Computed values

CoGe2 (I4/mmm) by DFT (LDA) -> density of states within about 0.2 eV of the Fermi energy 0.564 states/eV per atom, Fermi-surface average of v_F 5.037 10⁵ m/s
CsHI2 (I4/mcm, #140), -0.5% uniaxial strain along [100] by DFT-r2SCAN -> electron effective mass m* 0.67 m₀
PtPdRb2O4 (Amm2, #38), +1.2% biaxial strain in the (100) plane by DFT-r2SCAN -> density of states within about 0.2 eV of the Fermi energy 0.737 states/eV per atom, strain energy per atom 0.784 meV atom⁻¹, ⟨σ_∥⟩ (tension positive) 0.708 GPa
Ag7LaO12 (Im-3, #204) by DFT-r2SCAN -> mean atomic volume 12.2 Å^3/atom
Zr3Rh3Al2Ga (Amm2) by DFT-PBEsol -> mean atomic volume 16.7 Å^3/atom
BiTl4Ag4Cs4Sb3 (R3m, #160) by PET-OMat-S (machine-learned potential) (remark: without LO-TO splitting) -> maximum zone-center phonon frequency (no LO-TO splitting) 137 cm⁻¹
SbO2IF8 (P21/c, #14), at 6 GPa by MS-B86bl -> calculated minimum direct energy gap 3.094 eV
CoTi3Sn3SeS (P-6, #174) by HISS+SOC -> calculated bandgap 0.00 eV
ZrTi5AlSb2 (Amm2) by PET-OMAD-S (machine-learned potential) -> G_H 45.01 GPa, E_VRH 118.9 GPa, Poisson's ratio (Voigt–Reuss–Hill average) 0.321, v_L (polycrystal) 5.340 km/s, S-wave velocity of the polycrystalline material 2.742 km/s, Debye temperature derived from elastic moduli 345.5 K
Sc2Te2S (R-3m, #166) by DFT (LDA) -> calculated bandgap 0.00 eV
SnPb2CdS4 (C2/m, #12) by DFT-PBEsol -> heat of formation -0.53 eV atom⁻¹
InAlAu2O4 (R-3m, #166), on the lattice of Au2AlGaO4 by DFT-PBEsol -> elastic stiffness constant C33 604.7 GPa, elastic stiffness constant C44 6.50 GPa, Poisson's ratio (Voigt–Reuss–Hill average) 0.424
CdZrF6 (cadmium hexafluorozirconate) (P-31c, #163), -0.5% biaxial strain in the (0001) plane by DFT-r2SCAN -> mean atomic volume 15.7 Å^3/atom
BaAg2As2 (I4/mmm), -0.8% uniaxial strain along [001] by DFT-PBEsol -> optical reflectance for 589 nm light 39.27 %, optical constant n at 589 nm 2.768, extinction coefficient κ (λ = 589 nm) 2.008, optical constant n at 193 nm 1.376, extinction coefficient κ (λ = 193 nm) 1.865
AlRbPH (P63mc, #186) by PET-OMAD-S (machine-learned potential) -> G_H 24.18 GPa, E_VRH 60.22 GPa, elastic stiffness constant C11 83.99 GPa, elastic stiffness constant C12 35.60 GPa, elastic stiffness constant C13 19.53 GPa, elastic stiffness constant C33 52.72 GPa
RuTl2Cl2Br4 (C2/m, #12) by SevenNet-l3i5 (machine-learned potential) -> mean atomic volume 30.8 Å^3/atom